Simulation summary

We ran ωB97X-D3(BJ) on gaseous Nb(SiMe3)F4⁻ (doublet, anion of: tetrafluoro(trimethylsilyl)niobium) and found that its largest F-Nb-Si angle is 108 degrees.